DFT results

Sn₃Ca (space group Pm3̄m)
functional: PBEsol + Boltzmann transport with electron-phonon scattering
remark: the same calculation in r2SCAN missed its lab check on Hall coefficients for a constant mean free path; the lattice has imaginary phonons at 295 K in one or more functionals
ordinary weak-field Hall coefficient at 295 K (negative if electron-like): 4.58 ×10⁻¹⁰ m³/C
phonon-limited Hall mobility at 295 K: 26 cm²/(V s)

CdAgSb (space group F4̄3m), r²SCAN geometry
functional: HSE06 + Boltzmann transport with a constant relaxation time
remark: the same calculation in r2SCAN missed its lab check on Hall coefficients for a constant mean free path; without dispersion, so weakly bound layers or chains may lie too far apart; the mean Hall coefficient's sign depends on the scattering that is assumed
ordinary weak-field Hall coefficient at 295 K (negative if electron-like): -2.62 ×10⁻¹⁰ m³/C

Cu₂Sc (space group I4/mmm), r²SCAN geometry
functional: LAK + Boltzmann transport with a constant relaxation time
remark: the same calculation in r2SCAN missed its lab check on Hall coefficients for a constant mean free path
ordinary weak-field Hall coefficient at 295 K (negative if electron-like) (field along a): -2.70 ×10⁻¹⁰ m³/C
ordinary weak-field Hall coefficient at 295 K (negative if electron-like) (field along c): 1.40 ×10⁻¹⁰ m³/C
ordinary weak-field Hall coefficient at 295 K (negative if electron-like) (averaged over directions): -1.33 ×10⁻¹⁰ m³/C

orthorhombic PtSi (space group Pnma), r2SCAN structure, axes b < a < c
functional: r²SCAN + Boltzmann transport with a constant relaxation time
remark: this method missed its lab check on Hall coefficients for a constant mean free path; the lattice has imaginary phonons at 295 K in one or more functionals; the mean Hall coefficient's sign depends on the scattering that is assumed
ordinary weak-field Hall coefficient at 295 K (negative if electron-like) (field along a): 2.32 ×10⁻¹⁰ m³/C
ordinary weak-field Hall coefficient at 295 K (negative if electron-like) (field along b): -3.78 ×10⁻¹⁰ m³/C
ordinary weak-field Hall coefficient at 295 K (negative if electron-like) (field along c): 2.85 ×10⁻¹⁰ m³/C
ordinary weak-field Hall coefficient at 295 K (negative if electron-like) (averaged over directions): 0.462 ×10⁻¹⁰ m³/C

NiPdP (space group P-62m), r2SCAN structure
functional: r²SCAN + Boltzmann transport with a constant mean free path
remark: this method missed its lab check; a component's sign depends on the scattering that is assumed
ordinary weak-field Hall coefficient at 295 K (negative if electron-like) (field along a): 1.11 ×10⁻¹⁰ m³/C
ordinary weak-field Hall coefficient at 295 K (negative if electron-like) (field along c): 1.13 ×10⁻¹⁰ m³/C
ordinary weak-field Hall coefficient at 295 K (negative if electron-like) (averaged over directions): 1.12 ×10⁻¹⁰ m³/C

SnAgLu (space group P6₃mc), r²SCAN geometry
functional: PBEsol + Boltzmann transport with a constant mean free path
remark: the same calculation in r2SCAN missed its lab check; the mean Hall coefficient's sign depends on the scattering that is assumed; so anisotropic that a polycrystal's value can lie far from the mean
ordinary weak-field Hall coefficient at 295 K (negative if electron-like) (field along a): -15.3 ×10⁻¹⁰ m³/C
ordinary weak-field Hall coefficient at 295 K (negative if electron-like) (field along c): -0.068 ×10⁻¹⁰ m³/C
ordinary weak-field Hall coefficient at 295 K (negative if electron-like) (averaged over directions): -10.3 ×10⁻¹⁰ m³/C

PtZrSi (space group Pnma), r²SCAN meta-GGA geometry, axes labelled c, a, b from longest to shortest
functional: r²SCAN + Boltzmann transport with a constant relaxation time
remark: this method missed its lab check on Hall coefficients for a constant mean free path; the mean Hall coefficient's sign depends on the scattering that is assumed
ordinary weak-field Hall coefficient at 295 K (negative if electron-like) (field along a): -190 ×10⁻¹⁰ m³/C
ordinary weak-field Hall coefficient at 295 K (negative if electron-like) (field along b): 39.1 ×10⁻¹⁰ m³/C
ordinary weak-field Hall coefficient at 295 K (negative if electron-like) (field along c): 38.1 ×10⁻¹⁰ m³/C
ordinary weak-field Hall coefficient at 295 K (negative if electron-like) (averaged over directions): -37.7 ×10⁻¹⁰ m³/C

PtBa (space group P6₃/mmc)
functional: r²SCAN + Boltzmann transport with electron-phonon scattering
remark: this method missed its lab check on Hall coefficients for a constant mean free path; may not be converged
ordinary weak-field Hall coefficient at 295 K (negative if electron-like) (field along a): 17.6 ×10⁻¹⁰ m³/C
ordinary weak-field Hall coefficient at 295 K (negative if electron-like) (field along c): 11.7 ×10⁻¹⁰ m³/C
ordinary weak-field Hall coefficient at 295 K (negative if electron-like) (averaged over directions): 15.6 ×10⁻¹⁰ m³/C
phonon-limited Hall mobility at 295 K (from the means over directions): 56 cm²/(V s)

Ni₂LaSi (space group R3̄m), r²SCAN geometry
functional: r²SCAN + Boltzmann transport with a constant relaxation time
remark: this method missed its lab check on Hall coefficients for a constant mean free path; so anisotropic that a polycrystal's value can lie far from the mean
ordinary weak-field Hall coefficient at 295 K (negative if electron-like) (field along a): 1.75 ×10⁻¹⁰ m³/C
ordinary weak-field Hall coefficient at 295 K (negative if electron-like) (field along c): 3.02 ×10⁻¹⁰ m³/C
ordinary weak-field Hall coefficient at 295 K (negative if electron-like) (averaged over directions): 2.18 ×10⁻¹⁰ m³/C

Rh₂LaP₂ (space group P4/nmm), r²SCAN geometry
functional: HSE06 + Boltzmann transport with a constant mean free path
remark: the same calculation in r2SCAN missed its lab check; so anisotropic that a polycrystal's value can lie far from the mean
ordinary weak-field Hall coefficient at 295 K (negative if electron-like) (field along a): 4.76 ×10⁻¹⁰ m³/C
ordinary weak-field Hall coefficient at 295 K (negative if electron-like) (field along c): 2.30 ×10⁻¹⁰ m³/C
ordinary weak-field Hall coefficient at 295 K (negative if electron-like) (averaged over directions): 3.94 ×10⁻¹⁰ m³/C

AlCu₄ (space group P2₁3), r²SCAN geometry
functional: HSE06 + Boltzmann transport with a constant relaxation time
remark: the same calculation in r2SCAN missed its lab check on Hall coefficients for a constant mean free path; the mean Hall coefficient's sign depends on the scattering that is assumed
ordinary weak-field Hall coefficient at 295 K (negative if electron-like): -1.57 ×10⁻¹⁰ m³/C

Zr₅Ge₃ (space group P6₃/mcm), r²SCAN geometry
functional: PBEsol + Boltzmann transport with a constant mean free path
remark: the same calculation in r2SCAN missed its lab check
ordinary weak-field Hall coefficient at 295 K (negative if electron-like) (field along a): -1.73 ×10⁻¹⁰ m³/C
ordinary weak-field Hall coefficient at 295 K (negative if electron-like) (field along c): 7.94 ×10⁻¹⁰ m³/C
ordinary weak-field Hall coefficient at 295 K (negative if electron-like) (averaged over directions): 1.49 ×10⁻¹⁰ m³/C